## single W adatom on the Ru_0.75Mo_0.25 top layer of Ru(0001)
r2SCAN+rVV10 results
remark: not checked against measurements; the added element's arrangement is assumed
lowest hopping diffusion barrier: 1.147 eV

## lead adatom on gold (111)
DFT (PBEsol) results
remark: the same calculation in r2SCAN+rVV10 missed its lab check on barriers
lowest hopping diffusion barrier: 0.105 eV

## Ni single adatom on graphene, 1.5% biaxial stretch
rev-vdW-DF2 results
remark: the same calculation in r2SCAN+rVV10 missed its lab check on barriers
lowest hopping diffusion barrier: 0.231 eV

## one carbon atom adsorbed on a 1T-phase PtSe$_2$ monolayer
rev-vdW-DF2 results
remark: the same calculation in r2SCAN+rVV10 missed its lab check on barriers; the adatom is metastable, as it's lower once it enters or rearranges the surface; it may sink or react before it hops
lowest hopping diffusion barrier: 1.670 eV

## yttrium adatom on tungsten (100)
RPBE results
remark: the same calculation in r2SCAN+rVV10 missed its lab check on barriers
lowest hopping diffusion barrier: 0.705 eV
hopping diffusion barrier E$_{hop}$ along the next-easiest direction after the easiest: 1.010 eV

## isolated Ir atom on a single MoS$_2$ layer
rev-vdW-DF2 results
remark: the same calculation in r2SCAN+rVV10 missed its lab check on barriers
lowest hopping diffusion barrier: 1.058 eV

## a single Y adatom on Hf(0001)
DFT (PBEsol) results
remark: the same calculation in r2SCAN+rVV10 missed its lab check on barriers
lowest hopping diffusion barrier: 0.072 eV

## palladium adatom on iridium (100)
r2SCAN+rVV10 results
remark: this method missed its lab check on barriers
lowest hopping diffusion barrier: 0.876 eV
exchange diffusion barrier with a surface atom: 1.411 eV

## single Mo atom adsorbed on the Pt(111) surface at 1/4 ML S coverage
DFT (PBEsol) results
remark: not checked against measurements; the adatom is metastable, as it's lower once it enters or rearranges the surface; it has partly or wholly broken a bond of the surface; the added element's arrangement is assumed
lowest hopping diffusion barrier: 0.608 eV

## germanium adatom on rhodium (110)
DFT (PBEsol) results
remark: the same calculation in r2SCAN+rVV10 missed its lab check on barriers
lowest hopping diffusion barrier: 0.361 eV
hopping diffusion barrier E$_{hop}$ along the next-easiest direction after the easiest: 1.267 eV
exchange diffusion barrier with a surface atom: 0.916 eV

## isolated Ni atom on the clean (10$\bar{1}$0) surface of wurtzite-phase ZnO
r2SCAN+rVV10 results
remark: this method missed its lab check on barriers; the adatom is metastable, as it's lower once it enters or rearranges the surface
lowest hopping diffusion barrier: 0.314 eV
hopping diffusion barrier E$_{hop}$ along the next-easiest direction after the easiest: 1.319 eV

## single aluminum adatom on the fluorine-terminated (111) surface of silicon (one fluorine atom per top-layer atom)
r2SCAN+rVV10 results
remark: this method missed its lab check on barriers; may depend on the cell and k-mesh; an idealized termination
lowest hopping diffusion barrier: 0.032 eV

## a single Cl adatom on Ta(100)
RPBE results
remark: the same calculation in r2SCAN+rVV10 missed its lab check on barriers
lowest hopping diffusion barrier: 0.121 eV

## a single W adatom on Cu(111) with Si in a quarter of its top layer
r2SCAN+rVV10 results
remark: not checked against measurements; functionals disagree on its spin; the added element's arrangement is assumed
lowest hopping diffusion barrier: 0.681 eV
exchange diffusion barrier with a surface atom: 0.543 eV

## Zn_1 on bare monoclinic HfO$_2$($\bar{1}$11)
HSE06//r2SCAN+rVV10 results
remark: the same calculation in r2SCAN+rVV10 missed its lab check on barriers
lowest hopping diffusion barrier: 0.097 eV
hopping diffusion barrier E$_{hop}$ along the next-easiest direction after the easiest: 0.107 eV

## one adsorbed vanadium atom on the (110) surface of V
r2SCAN+rVV10 results
remark: this method missed its lab check on barriers; functionals disagree on its spin; the slab's magnetism may be an artefact
lowest hopping diffusion barrier: 0.125 eV